DFT results

Calculations on HfTi3O8 (C222, orthorhombic) (+4.5% biaxial strain in the (010) plane, other dimensions held) with DFT-PBEsol (remark: doubtful) yield an energy relative to the unstrained cell of 64.19 meV/atom.
Calculations on In4GaAl2P7 (R3m, rhombohedral) (-1% uniaxial strain along [0001]) with GFN1-xTB (tight binding) yield an energy relative to the unstrained cell of 0.703 meV/atom and a uniaxial stress, positive in tension of -0.994 GPa.
With PET-OMat-S (machine-learned potential), we obtain for Pb2Hg3S5 (I-4m2, tetragonal) (-2% biaxial strain in the (001) plane) an energy relative to the unstrained cell of 2.181 meV/atom and a mean in-plane stress, positive in tension of -0.583 GPa.
With DFT-PBEsol, we obtain for GaAl3O6 (R-3, rhombohedral) (+3% uniaxial strain along [0001], other dimensions held) an energy relative to the unstrained cell of 7.564 meV/atom and a uniaxial stress, positive in tension of 8.795 GPa.
Calculations on TiO2 (titanium dioxide) (Pnma, orthorhombic) (+3% biaxial strain in the (001) plane) with Buckingham (force field) (remark: doubtful: it relaxed to a cell whose proportions differ from the given one's by over 8%) yield an energy relative to the unstrained cell of 10.96 meV/atom and a mean in-plane stress, positive in tension of 3.412 GPa.
With GFN1-xTB (tight binding), we obtain for PtNi3Si4 (Pm, monoclinic) (+2.4% biaxial strain in the (010) plane) (remark: doubtful: it relaxed to a cell whose proportions differ from the given one's by over 8%) an energy relative to the unstrained cell of 4.465 meV/atom and a mean in-plane stress, positive in tension of 2.010 GPa.
With PET-OMAD-S+D3(BJ) (machine-learned potential), we obtain for GeSiO4 (Cmmm) (-1.2% uniaxial strain along [001]) an energy relative to the unstrained cell of 1.942 meV/atom and a uniaxial stress, positive in tension of -6.196 GPa.
Calculations on CuAu-ordered Ga2AsSb (P-4m2, tetragonal) (+3% biaxial strain in the (001) plane, other dimensions held) with PBE+D3(BJ) yield an energy relative to the unstrained cell of 17.79 meV/atom and a mean in-plane stress, positive in tension of 3.389 GPa.
Calculations on In2GaAlSb4 (Pmm2, orthorhombic) (+1% biaxial strain in the (001) plane) with DFT-PBEsol yield an energy relative to the unstrained cell of 1.243 meV/atom and a mean in-plane stress, positive in tension of 0.641 GPa.
Calculations on NbMoS4 (P-6m2, hexagonal) (+2% biaxial strain in the (0001) plane) with WC (remark: doubtful: it includes the strain energy of another functional's geometry) yield an energy relative to the unstrained cell of 11.01 meV/atom.
Calculations on W4S5Se3 (P3m1) (-2% biaxial strain in the (0001) plane) with MACE-MPA-0+D3(BJ) (machine-learned potential) yield an energy relative to the unstrained cell of 12.43 meV/atom and a mean in-plane stress, positive in tension of -5.642 GPa.
With PET-OMAD-S+D3(BJ) (machine-learned potential), we obtain for Ga5P2As3 (I-4m2, tetragonal) (+1% uniaxial strain along [100]) an energy relative to the unstrained cell of 0.730 meV/atom and a uniaxial stress, positive in tension of 1.093 GPa.
Calculations on SiGe (Pmma, orthorhombic) (+1.2% uniaxial strain along [001]) with hybrid DFT (HSE06) (remark: doubtful: it includes the strain energy of another functional's geometry) yield an energy relative to the unstrained cell of 3.834 meV/atom.
Calculations on Fe5CoNi2B8 (Pm) (-1% uniaxial strain along [100]) with MACE-MPA-0 (machine-learned potential) yield an energy relative to the unstrained cell of 0.491 meV/atom and a uniaxial stress, positive in tension of -2.045 GPa.
Calculations on Ca2CuO2Cl2 (calcium copper oxychloride) (I4/mmm, tetragonal) (+2.4% shear strain between [110] and [001]) with MACE-MPA-0 (machine-learned potential) yield an energy relative to the unstrained cell of 0.700 meV/atom and a shear stress of 0.552 GPa.
Calculations on a freestanding sheet of ScInNb2S4Se4 (+2% biaxial strain in its plane) with PET-MAD-S 1.6 (machine-learned potential) yield an energy relative to the unstrained cell of 5.641 meV/atom and a mean in-plane stress, positive in tension of 1.120 N/m.